4H-SiC in P63mc, Pd on Si's site, 4H polytype, charge 0, spin 1, on the hexagonal site of Si, about Cs symmetry; PBEsol on HSE06 geometries (remark: the ground state is unsure); summed spin population Σρ(C) 1.18 electrons; summed spin population Σρ(Pd) 0.55 electrons; summed spin population Σρ(Si) 0.28 electrons